DFT results

With r²SCAN, we obtain for Zr₃NiIr₂ZnGa₂ (Amm2, orthorhombic) a volume of 16.6 Å^3/atom.
Calculations on LaMg₆Cu₂ (P4/mmm, tetragonal) with r²SCAN yield a volume of 21.8 Å^3/atom.
With r²SCAN, we obtain for KTaSi₃O₉ (P-6c2, hexagonal) a volume of 14.0 Å^3/atom.
Calculations on Li₃AmSb₂ (P-3m1, trigonal) with r²SCAN yield a volume of 22.3 Å^3/atom.